Q: What does r²SCAN+rVV10 give for wz-AlN:Sr,Si with 12.5% Sr and 12.5% Si as percentages of all cation sites (fully relaxed, single Al₃₆Sr₆Si₆N₄₈ SQS) (remark: this method missed its lab check)?
A: The optical permittivity perpendicular to c is 4.59 and the optical permittivity along c is 4.66.

Q: What does DFT (LDA) give for wz-AlN:Zn,Zr with 8.33% Zn and 8.33% Zr as percentages of all cation sites ((0001)-oriented film at -1% biaxial strain, single Al₄₀Zn₄Zr₄N₄₈ special quasirandom structure) (remark: the same calculation in r2SCAN+rVV10 missed its lab check)?
A: The optical permittivity perpendicular to c is 5.03 and the optical permittivity along c is 5.37.

Q: What does DFT-r2SCAN give for wz-AlN:Mg,Ta with 16.7% Mg and 8.33% Ta as percentages of all cation sites ((0001)-oriented film at 0% biaxial strain, single Al₃₆Mg₈Ta₄N₄₈ special quasirandom structure) (remark: the same calculation in r2SCAN+rVV10 missed its lab check)?
A: The optical permittivity perpendicular to c is 4.55 and the optical permittivity along c is 4.80.

Task: estimate the r²SCAN+rVV10 result for wz-Al₀.₇₅Sc₀.₂₅N:Mg,Ti with 8.33% Mg and 8.33% Ti as percentages of all cation sites (fully relaxed, single Al₂₈Sc₁₂Ti₄Mg₄N₄₈ SQS) (remark: this method missed its lab check).
Answer: optical permittivity perpendicular to c 5.15 and optical permittivity along c 5.48

Task: estimate the DFT-r2SCAN result for Al-doped wurtzite Ga₀.₇₅Sc₀.₂₅N with Al on 50% of cation sites (fully relaxed, single Al₂₄Sc₁₂Ga₁₂N₄₈ SQS) (remark: the same calculation in r2SCAN+rVV10 missed its lab check).
Answer: optical permittivity perpendicular to c 5.06 and optical permittivity along c 5.24

Task: estimate the r²SCAN+rVV10 result for wz-GaN:Zn,Si with 16.7% Zn and 16.7% Si as percentages of all cation sites ((0001)-oriented film at 0% biaxial strain, single Ga₃₂Zn₈Si₈N₄₈ special quasirandom structure) (remark: this method missed its lab check).
Answer: optical permittivity perpendicular to c 5.30 and optical permittivity along c 5.48

Q: What does DFT-PBEsol give for wz-AlN:Ca,Zr with 8.33% Ca and 8.33% Zr as percentages of all cation sites ((0001)-oriented film at +1% biaxial strain, single Al₄₀Ca₄Zr₄N₄₈ special quasirandom structure) (remark: the same calculation in r2SCAN+rVV10 missed its lab check)?
A: The optical permittivity perpendicular to c is 5.13 and the optical permittivity along c is 5.40.

Task: estimate the DFT-r2SCAN result for wurtzite Al0.67Sc0.33N with B on 8.33% of the cation sites ((0001) film at -2% biaxial strain, one quasi-random Al28Sc16B4N48 cell) (remark: the same calculation in r2SCAN+rVV10 missed its lab check).
Answer: optical permittivity perpendicular to c 5.08 and optical permittivity along c 5.28

Task: estimate the DFT-HSE06 result for wurtzite Al0.75Sc0.25N with Mg on 8.33% of the cation sites and Si on 8.33% of the cation sites (stress-free, one quasi-random Al28Sc12Si4Mg4N48 cell) (remark: the same calculation in r2SCAN+rVV10 missed its lab check).
Answer: optical permittivity perpendicular to c 4.61 and optical permittivity along c 4.82

Task: estimate the DFT (LDA) result for wurtzite AlN with Mg on 8.33% of the cation sites and Ti on 8.33% of the cation sites ((0001) film at 0% biaxial strain, one quasi-random Al40Mg4Ti4N48 cell) (remark: the same calculation in r2SCAN+rVV10 missed its lab check).
Answer: optical permittivity perpendicular to c 4.91 and optical permittivity along c 5.29

Task: estimate the DFT (LDA) result for wz-AlN:Ca,Ge with 8.33% Ca and 8.33% Ge as percentages of all cation sites (fully relaxed, single Al₄₀Ca₄Ge₄N₄₈ SQS) (remark: the same calculation in r2SCAN+rVV10 missed its lab check).
Answer: optical permittivity perpendicular to c 4.75 and optical permittivity along c 4.95

Task: estimate the DFT (LDA) result for Sc-doped wurtzite AlN with Sc on 37.5% of cation sites (fully relaxed, single Al₃₀Sc₁₈N₄₈ SQS) (remark: the same calculation in r2SCAN+rVV10 missed its lab check).
Answer: optical permittivity perpendicular to c 5.46 and optical permittivity along c 5.78

Q: What does r²SCAN+rVV10 give for wz-Al₀.₆₇Sc₀.₃₃N:Zn,Si with 8.33% Zn and 8.33% Si as percentages of all cation sites (fully relaxed, single Al₂₄Sc₁₆Si₄Zn₄N₄₈ SQS) (remark: this method missed its lab check)?
A: The optical permittivity perpendicular to c is 5.14 and the optical permittivity along c is 5.40.

Q: What does DFT-PBEsol give for wurtzite GaN with Zr on 12.5% of the cation sites and compensating vacancies on 4.17% of the cation sites (stress-free, one quasi-random Ga40Zr6N48 cell) (remark: the same calculation in r2SCAN+rVV10 missed its lab check)?
A: The optical permittivity perpendicular to c is 6.21 and the optical permittivity along c is 6.38.

Q: What does DFT-PBEsol give for wurtzite Al0.75Sc0.25N with B on 4.17% of the cation sites (stress-free, one quasi-random Al34Sc12B2N48 cell) (remark: the same calculation in r2SCAN+rVV10 missed its lab check)?
A: The optical permittivity perpendicular to c is 5.28 and the optical permittivity along c is 5.57.

Q: What does DFT-r2SCAN give for Ca-doped wurtzite ZnO with Ca on 33.3% of cation sites (fully relaxed, single Zn₃₂Ca₁₆O₄₈ SQS) (remark: the same calculation in r2SCAN+rVV10 missed its lab check)?
A: The optical permittivity perpendicular to c is 3.80 and the optical permittivity along c is 3.79.